Computed values

1. Eu3Ag2 (space group P4/mbm): DFT (r2SCAN) states at the Fermi level per eV per atom of its element (Eu 5d) 0.90, states at the Fermi level per eV per atom of its element (Eu 4f) 0.18, states at the Fermi level per eV per atom of its element (Ag 4d) 0.032
2. CsCaBiO3 (space group P21/m): hybrid DFT (HSE06) calculated band gap 3.45 eV
3. Ru₂Pt (space group P3̄m1, #164): DFT (r2SCAN) plasma frequency 8.14 eV, rms Fermi velocity 6.07 ×10⁵ m/s, resistivity times mean free path 4.72 ×10⁻¹⁶ Ω m², lowest plasma frequency 6.12 eV, highest plasma frequency 8.98 eV, resistivity times mean free path along best axis 3.88 ×10⁻¹⁶ Ω m²
4. ThGeS (space group I4/mmm, #139): DFT (r2SCAN) shear modulus 62.2 GPa, Young's modulus 156 GPa, Poisson ratio 0.25, density 8.28 g/cm³, hydrostatic bulk modulus 105 GPa, universal anisotropy index 0.02; vs expt.: ThGeS (tetragonal, P4/nmm): density = 8.32 g/cm³ (powder, directly measured density)
5. Ca₃Pd₉B₂As (space group P3̄m1, #164): DFT (r2SCAN) interband ε2 (3 eV) 8.1, interband ε2 (5 eV) 4.7
6. K2InSb (space group Pbcm): r²SCAN+rVV10 band centre from the Fermi level (filled shells, Sb 5s) -8.37 eV, electrons per atom (filled shells, Sb 5p) 4.2, band centre from the Fermi level (filled shells, Sb 5p) -1.34 eV
7. ZrPtGa₅ (space group P4/mmm, #123): DFT (r2SCAN) energy of formation -0.50 eV/atom
8. Li₂BaAsH (space group Cmcm, #63): r²SCAN shifted to the HSE06 gap calculated onset above band gap 0.37 eV, onset of direct absorption at 10 per μm 2.64 eV, direct absorption at 589 nm 1.0 per μm, efficiency of an ideal solar cell 0.5 μm thick by direct absorption 18.1 %
9. BaMg₅Si₃ (space group Cmcm, #63): DFT (r2SCAN) states at the Fermi level per eV per atom of its element (Ba 5d) 0.027, states at the Fermi level per eV per atom of its element (Si 3p) 0.041
10. hafnium indium carbide MAX phase: DFT (r2SCAN) mean Bader charge (Hf) 1.62 e, mean Bader charge (In) -0.93 e, mean Bader charge (C) -2.31 e
11. Li₃TbDy₂S₆ (space group C2/m, #12): DFT (r2SCAN) mean electron mass 0.47 m_e
12. Y₄PdSeS₂ (space group P2/m, #10): DFT (r2SCAN) states at the Fermi level per eV per atom of its element (Y 4d) 0.73, states at the Fermi level per eV per atom of its element (Pd 4d) 0.091, states at the Fermi level per eV per atom of its element (Se 4p) 0.065, states at the Fermi level per eV per atom of its element (S 3p) 0.064